Calculated properties

gaseous Mn(allyl)2, name: bis(allyl)manganese / G0W0@ωB97X-D3(BJ)//ωB97X-D3(BJ) (remark: not checked against measurements; a ground state's spin is unsure) / vertical ionization energy from occupied level 7 (counted from the HOMO, degenerate levels as one) 9.2 eV / vertical ionization energy from occupied level 8 (counted from the HOMO, degenerate levels as one) 9.5 eV / vertical ionization energy from occupied level 9 (counted from the HOMO, degenerate levels as one) 9.6 eV / vertical ionization energy from occupied level 10 (counted from the HOMO, degenerate levels as one) 10.5 eV / vertical ionization energy from occupied level 11 (counted from the HOMO, degenerate levels as one) 10.8 eV / vertical ionization energy from occupied level 12 (counted from the HOMO, degenerate levels as one) 12.1 eV
theta-alumina, complex formed by a substitutional N impurity at the O site and an O vacancy defect, charge 0, spin 1/2, on the O site with 3 Al at a mean 1.83 Å and the O site with 4 Al at a mean 1.93 Å, about Cs symmetry, nucleus: O with 3 Al at 1.76 to 1.88 Å, 3.19 Å from the atom with the most spin, mean of 2 alike / DD-PBE0 on HSE06 geometries (remark: this charge is never the stable one) / isotropic hyperfine interaction with the oxygen-17 nucleus -12.6 MHz / electron–nuclear dipolar coupling constant T for ¹⁷O (A∥ = A_iso + 2T) -2.42 MHz / oxygen-17 quadrupole coupling constant (QCC) 2.80 MHz / ∫(ρ↑ − ρ↓) dV over the atom's Voronoi cell 0.029 electrons
beta-silicon nitride [P6₃/m, hexagonal], complex formed by a Si vacancy defect and H in an interstitial position, net spin moment: 0 μB for charge -1, 1 μB for charge -2, metastable defect configuration for charge -2 / DD-r²SCAN (remark: one charge is never the lowest (negative U)) / total mass-weighted distortion ΔQ (-1/-2) 4.06 amu^½ Å / max. atomic displacement, -1/-2 0.90 Å
bond scission in SiH₃* yielding SiH₂* + H* on Si-terminated HfSi(210) (axes chosen so that b < c < a) / rev-vdW-DF2 (remark: not checked against measurements) / reaction energy with each species adsorbed separately 0.03 eV